r²SCAN+rVV10 run on Po3 Se4 (C2/c, monoclinic) finished: calculated density = 7.73 g/cm^3, DOS at E_F = 0.40 per eV per atom
r2SCAN meta-GGA run on Ag1 B2 K1 La1 Na1 O6 (P2₁/c, monoclinic) finished: G = 27 GPa, E = 71 GPa
r²SCAN+rVV10 run on Bi2 Ca1 O4 (001) (C2/m, monoclinic) finished: E_surf = 0.4 J/m^2
r2SCAN meta-GGA run on TmHF2 (Pnma) finished: bulk modulus B_0 = 91 GPa
r²SCAN, harmonic run on Al2 Cr3 Ge4 (Fdd2, orthorhombic) finished: lowest Γ-point optical phonon frequency (r2SCAN, negative if imaginary) = 97 cm^-1, highest Γ-point phonon frequency without LO-TO splitting (r2SCAN) = 368 cm^-1, r2SCAN frequency of the softest cell-doubling mode (imaginary shown as negative) = 67 cm^-1, max. imag. phonon freq. (r2SCAN, listed as negative, 0 if none) = 0 cm^-1, maximum phonon frequency (r2SCAN) = 368 cm^-1, average phonon frequency ⟨ω⟩ calculated with r2SCAN = 200 cm^-1
r2SCAN meta-GGA run on HfTi5N4 (C2/m) finished: G = 126 GPa, E = 315 GPa
r2SCAN meta-GGA run on layered LiTiO₂ (R3̄m, rhombohedral) finished: reflectivity difference ΔR between polarisations at λ = 633 nm = 38 points, average interband ε_2 from 800 to 2500 nm = 3.4, spectrally averaged (700–1350 nm) volume-normalised absorption of a small nanosphere in water = 31.2 μm² per μm³, spectrally averaged (400–700 nm) volume-normalised absorption of a small nanosphere in water = 4.6 μm² per μm³
r2SCAN meta-GGA run on Au6 Sn5 (C2/c, monoclinic) finished: Fermi velocity (RMS average) = 7.20 10⁵ m/s, plasma energy along the a direction = 4.33 eV, plasma frequency along the b axis = 4.70 eV, ω_p,c = 4.65 eV
r2SCAN meta-GGA run on TlCuCd2Sb2Se2S4 (I-42m) finished: bulk modulus B_0 = 27 GPa
r2SCAN meta-GGA run on Be1 Ir2 Ru2 Si2 (Pnma, orthorhombic) finished: ΔE vs. competing phases = 54 meV per atom, cohesive energy per atom = 6.29 eV per atom, DOS at E_F = 0.43 per eV per atom
r2SCAN meta-GGA run on FeSi-type RhSn (100) finished: E_surf = 1.1 J/m^2
r2SCAN meta-GGA run on Al1 Be2 Hf2 Ir5 (P4/mbm, tetragonal) finished: V/N = 14 Å³ per atom
r²SCAN+U run on Ge1 Ni1 O3 (Pnma, orthorhombic) finished: calculated density = 5.58 g/cm^3, ΔE vs. competing phases = 37 meV per atom
DFT (PBEsol) run on Nb2Tc2C3 (C2/m), (001) surface finished: WF = 4.4 eV
r²SCAN, from the Fermi surface run on Ca2 Cd1 Ni2 (Immm, orthorhombic) finished: ⟨ω_p⟩ = 4.49 eV
linear response in r²SCAN run on Nb2 Ti2 Zn1 (I4/mmm, tetragonal), spin-orbit: if heavy finished: electron-phonon coupling strength = 0.78
Boltzmann equation in r²SCAN run on LaPaO4 (R-3m), temperature: 300 finished: κ_l,avg (300 K, phonon BTE, r2SCAN) = 9.34 W/(m·K), lattice thermal conductivity along the least conductive direction at room temperature (r2SCAN) = 9.20 W/(m·K), anisotropy factor κ_lat(max)/κ_lat(min) at room temperature from the BTE with the r2SCAN meta-GGA = 1.06, r2SCAN BTE mode-averaged phonon linewidth normalized by frequency at room temperature = 1.94 %, wave-like tunneling fraction of the lattice thermal conductivity at room temperature from the Boltzmann transport equation with r2SCAN = 3.24 %
r²SCAN+rVV10 run on Be9 N10 Si3 (Pm, monoclinic) finished: net magnetization = 0.0 μB per atom
the Bethe-Salpeter equation (on r²SCAN's bands) run on Ti(NH3)2(CH4)F4·H2O (P1), gap: G0W0 finished: lowest singlet exciton binding energy from the Bethe–Salpeter equation = 3.043 eV, splitting between the lowest singlet and the lowest bright exciton = 1414 meV, energy spacing from the lowest singlet exciton (S_1) to the first nondark one = 0.000 meV, ΔE_ST = 244.4 meV
r²SCAN+U run on Fe2 O5 P1 (C2/c, monoclinic) finished: MFP above which phonons contribute half of κ_L at room temperature from the Boltzmann transport equation with r²SCAN+U = 9.7 nm, r2SCAN+U BTE 4ph share of heat-carrying phonon scattering at room temperature = 15.3 %
PBE0, of the electrons alone, at long wavelengths run on Ac1 Nb1 O6 Zr1 (P2₁/c, monoclinic) finished: birefringence δ = 0.084, index of refraction = 2.088
r2SCAN meta-GGA run on Co1 Ga2 Ge1 Ni2 (Ama2, orthorhombic) finished: heat of formation = -0.3 eV per atom
r2SCAN meta-GGA run on Ga2 Hg1 O4 (100) (Fd3̄m, cubic) finished: E_surf = 0.8 J/m^2
HSEsol run on As4 Cu3 Mg2 Ta1 (P4̄2m, tetragonal) finished: calculated smallest direct gap = 1.90 eV, calculated band-gap energy (incl. SOC) = 1.25 eV, calculated density = 5.93 g/cm^3, ΔE vs. competing phases = 123 meV per atom
r²SCAN+rVV10 run on Br1 Cs1 Na8 (001) (P4mm, tetragonal) finished: E_surf = 0.2 J/m^2
r²SCAN+rVV10 run on As1 Lu1 Sb1 Sc1 (R3m, rhombohedral) finished: G = 51 GPa, E = 127 GPa
HSE06+D3 run on S1 Se1 Th1 (F4̄3m, cubic) finished: net magnetization = 0.0 μB per atom
phonons at Γ and the response to a field (r²SCAN) run on Sc2 Se3 (Fddd, orthorhombic), temperature: 900, bands: hse06, carriers: electrons, doping: 19 finished: DC dielectric constant specified in the AMSET settings = 21.3, effective energy of the polar optical phonons = 35 meV
r2SCAN meta-GGA run on Ba3 Ca4 Li1 (R3̄m, rhombohedral) finished: calculated density = 2.47 g/cm^3, cohesive energy per atom = 1.91 eV per atom, DOS at E_F = 1.32 per eV per atom
r²SCAN+rVV10 run on Ag2 S3 Ti1 (P31m, trigonal) finished: net magnetization = 0.0 μB per atom
r²SCAN+rVV10 run on Ge2 Pb1 Sn1 Te4 (R3m, rhombohedral) finished: net magnetization = 0.0 μB per atom
r2SCAN meta-GGA run on Cu2V6O15 (P-1) (remark: the magnetic order is undecided) finished: maximum magnetic moment on an individual atom = 0.40 Bohr magnetons, saturation magnetization = 0.03 T, abs((N_↑ − N_↓)/(N_↑ + N_↓)) at E_F = 17 %, energy advantage of parallel spin alignment over the best alternative arrangement = -3 meV per magnetic atom